We ran ωB97M-V//ωB97X-D3(BJ) on the gas-phase dissociation Mo(NtBu)2Cl⁺ → Mo(NtBu)Cl⁺ + NtBu (remark: not checked against measurements) and found that its dissociation energy at 0 K is 4.24 eV. When the gas-phase dissociation Si(tBu)Cl2⁺ → Si(tBu)Cl⁺ + Cl is calculated with ωB97M-V//ωB97X-D3(BJ) (remark: not checked against measurements), the dissociation energy at 0 K is 4.45 eV. When the Nb + F⁺ dissociation channel of gas-phase NbF⁺ is calculated with ωB97M-V//ωB97X-D3(BJ) (remark: not checked against measurements), the dissociation energy at 0 K is 16.10 eV. When the gas-phase dissociation SnEt2⁻ → SnEt⁻ + C2H5 is calculated with ωB97M-V//ωB97X-D3(BJ) (remark: not checked against measurements), the dissociation energy at 0 K is 2.07 eV. We ran ωB97M-V//ωB97X-D3(BJ) on the dissociation of gas-phase NbO(NH2)3⁺ into Nb(NH2)3⁺ and O (remark: not checked against measurements) and found that its dissociation energy at 0 K is 4.82 eV. When the gas-phase dissociation MoCl(PMe3)2⁺ → MoCl(PMe3)⁺ + PMe3 is calculated with ωB97M-V//ωB97X-D3(BJ) (remark: not checked against measurements), the dissociation energy at 0 K is 2.19 eV. When the gas-phase dissociation IrCp(CO)(SMe2)⁺ → Ir(CO)(SMe2)⁺ + Cp is calculated with ωB97M-V//ωB97X-D3(BJ) (remark: not checked against measurements; a ground state's spin is unsure), the dissociation energy at 0 K is 4.70 eV. When the dissociation of gas-phase HfI4⁺ into HfI3⁺ and I is calculated with ωB97M-V//ωB97X-D3(BJ) (remark: not checked against measurements), the dissociation energy at 0 K is 1.62 eV. When the gas-phase dissociation WCl5(SMe)⁺ (rearranged) → WCl4(SMe)⁺ + Cl is calculated with ωB97M-V//ωB97X-D3(BJ) (remark: not checked against measurements), the dissociation energy at 0 K is 1.69 eV. We ran ωB97M-V//ωB97X-D3(BJ) on the gas-phase reaction TaH2F2⁻ → TaH2F⁻ + F (remark: not checked against measurements; a ground state's spin is unsure) and found that its dissociation energy at 0 K is 6.73 eV. When the gas-phase dissociation IrCp(PH3)⁻ → IrCp⁻ + PH3 is calculated with ωB97M-V//ωB97X-D3(BJ) (remark: not checked against measurements), the dissociation energy at 0 K is 2.07 eV. We ran ωB97M-V//ωB97X-D3(BJ) on the gas-phase dissociation Cu(acac)(NCMe)⁺ → Cu(acac) + MeCN⁺ (NCMe: acetonitrile, acac: acetylacetonato) (remark: not checked against measurements; the double hybrid and the other functionals disagree) and found that its dissociation energy at 0 K is 6.44 eV. We ran ωB97M-V//ωB97X-D3(BJ) on the dissociation of gas-phase POI2⁺ into POI⁺ and I (remark: not checked against measurements) and found that its dissociation energy at 0 K is 1.79 eV. We ran ωB97M-V//ωB97X-D3(BJ) on the unimolecular decomposition of the free ZnS cation to S + Zn⁺ (remark: not checked against measurements) and found that its dissociation energy at 0 K is 2.24 eV. We ran ωB97M-V//ωB97X-D3(BJ) on the breakup of the loosely bound anionic complex CF3OCH3⁻ into free H⁻ and neutral CF3OCH2 in vacuum (parent molecule: methyl trifluoromethyl ether) (remark: not checked against measurements) and found that its dissociation energy at 0 K is 3.97 eV. We ran ωB97M-V//ωB97X-D3(BJ) on the dissociation of gas-phase SiF3Br⁺ into SiF3⁺ and Br (remark: not checked against measurements) and found that its dissociation energy at 0 K is 1.79 eV. We ran ωB97M-V//ωB97X-D3(BJ) on the gas-phase dissociation Sb(CF3)⁺ → Sb⁺ + CF3 (remark: not checked against measurements; an atom's spin-orbit lowering may be too small) and found that its dissociation energy at 0 K is 1.73 eV. When the gas-phase dissociation SiBr(NMe2)2⁺ → Si(NMe2)2⁺ + Br is calculated with ωB97M-V//ωB97X-D3(BJ) (remark: not checked against measurements), the dissociation energy at 0 K is 3.92 eV. We ran ωB97M-V//ωB97X-D3(BJ) on the gas-phase dissociation Sn(vinyl)4⁻ → Sn(vinyl)3⁻ + C2H3 (remark: not checked against measurements; the ion is at best metastable) and found that its dissociation energy at 0 K is 0.91 eV. When the gas-phase reaction SiH(NCO)⁻ → Si(NCO)⁻ + H is calculated with ωB97M-V//ωB97X-D3(BJ) (remark: not checked against measurements), the dissociation energy at 0 K is 3.08 eV. When the gas-phase dissociation ZrPhCl3⁻ → ZrCl3⁻ + Ph is calculated with ωB97M-V//ωB97X-D3(BJ) (remark: not checked against measurements; a ground state's spin is unsure), the dissociation energy at 0 K is 3.48 eV. We ran ωB97M-V//ωB97X-D3(BJ) on the gas-phase dissociation ZnF(acac)⁺ → Zn(acac) + F⁺ (acac: acetylacetonato) (remark: not checked against measurements) and found that its dissociation energy at 0 K is 13.95 eV. When the dissociation of gas-phase NBr2⁺ into NBr⁺ and Br is calculated with ωB97M-V//ωB97X-D3(BJ) (remark: not checked against measurements), the dissociation energy at 0 K is 2.37 eV. We ran ωB97M-V//ωB97X-D3(BJ) on the gas-phase dissociation Ni(EtCp)F⁺ → NiF + EtCp⁺ (remark: not checked against measurements; spin-contaminated; a ground state's spin is unsure) and found that its dissociation energy at 0 K is 3.21 eV. We ran ωB97M-V//ωB97X-D3(BJ) on the gas-phase dissociation ReH2⁻ → ReH + H⁻ (remark: not checked against measurements) and found that its dissociation energy at 0 K is 3.27 eV. We ran ωB97M-V//ωB97X-D3(BJ) on the gas-phase dissociation GeH3⁺ → GeH2⁺ (as loosely held pieces) + H (remark: not checked against measurements) and found that its dissociation energy at 0 K is 3.20 eV. When loss of Br⁻ from gaseous MgBr(NH2)⁻ to give Mg(NH2) is calculated with ωB97M-V//ωB97X-D3(BJ) (remark: not checked against measurements), the dissociation energy at 0 K is 1.58 eV. We ran ωB97M-V//ωB97X-D3(BJ) on loss of O⁻ from gaseous TaO2I⁻ to give TaOI (remark: not checked against measurements; a ground state's spin is unsure) and found that its dissociation energy at 0 K is 8.29 eV. We ran ωB97M-V//ωB97X-D3(BJ) on the gas-phase unimolecular decomposition of the Co(CO)2(NO) cation to the Co(CO)(NO) cation and neutral CO (remark: not checked against measurements; unsure, as CCSD(T) disagrees; spin-contaminated) and found that its dissociation energy at 0 K is 1.14 eV. When cleavage of free SiOFBr⁺ into SiOBr and F with the charge retained on the F fragment is calculated with ωB97M-V//ωB97X-D3(BJ) (remark: not checked against measurements), the dissociation energy at 0 K is 12.62 eV. When the gas-phase dissociation Al(SiH3)Cl⁻ → AlCl⁻ + SiH3 is calculated with ωB97M-V//ωB97X-D3(BJ) (remark: not checked against measurements), the dissociation energy at 0 K is 2.82 eV. We ran ωB97M-V//ωB97X-D3(BJ) on the gas-phase unimolecular decomposition of the W(CO)3(PH3) cation to the W(CO)3 cation and neutral PH3 (remark: not checked against measurements; far from the other functionals) and found that its dissociation energy at 0 K is 2.05 eV.